Simulation summary

Task: estimate the transition-state theory on r2SCAN+rVV10 result for the reaction SiHCl3(g) → SiHCl2* + Cl* (dissociative adsorption) at neighbouring atoms of two dimers in one row (bare Si and bare Si) on otherwise H-covered Si(001) with a (2×1) reconstruction (2.36 nm² cell) (remark: this method missed its lab check on barriers).
Answer: log10 of the rate constant of crossing the barrier in s⁻¹ (from the adsorbed state, 800 °C) 10.4 and log10 of the rate constant of crossing the barrier in s⁻¹ (from the adsorbed state, 1000 °C) 10.6